First-principles data

Pt2SnBi (space group Pmmn)
functional: PBEsol
ΔE_f: -0.43 eV per atom

zinc orthosilicate (Zn₂SiO₄) (space group #121), (101) face, t_film = 4.0 Å
functional: rigid-ion Morse (force field)
surface formation energy: 0.96 J m⁻²

Sc₄Ru₃Si (space group #123), neutral ruthenium-on-silicon antisite (Ru_Si), supercell of 32 atoms
functional: PBEsol
electronic DOS in a window of about ±0.4 eV centered on the Fermi energy: 0.594 states/eV per atom

TaVMo, (100) film, about 8 Å thick (on the ordered crystal's own axes), with Cr for the outermost V
functional: r2SCAN
remark: doubtful
electronic DOS in a window of about ±0.2 eV centered on the Fermi energy: 0.760 states/eV per atom
spin polarisation near the Fermi level: 25.75 %
largest on-site spin moment: 2.916 μB

Ti3MoGa2 (space group Cmmm)
functional: PBEsol
electronic DOS in a window of about ±0.2 eV centered on the Fermi energy: 0.428 states/eV per atom

YPt₄Ga₂Al (space group #166)
functional: rMS-RPBEl
electronic DOS in a window of about ±0.4 eV centered on the Fermi energy: 0.273 states/eV per atom

NpFe₄Al₈ (space group #139), silicon dopant on an aluminum site (Si_Al) (14-fold site), 12.5% Si doping
functional: r2SCAN+SOC
electronic DOS in a window of about ±0.4 eV centered on the Fermi energy: 0.561 states/eV per atom
net spin magnetisation per cell: 9.546 μB
largest on-site spin moment: 3.165 μB
max. abs. orbital moment on a single atom: 1.376 μB

Cd3Zn2SeTe4 (space group F222), Br substituting for Te (next to 2 Cd and 2 Zn), 1 in 12
functional: r2SCAN
cell length a: 6.297 angstrom
lattice parameter b: 6.289 angstrom
c-axis lattice parameter: 31.71 angstrom
average distance from the dopant site to its 4 nearest neighbors: 2.854 angstrom
ΔV_atom/V_atom: 0.877 %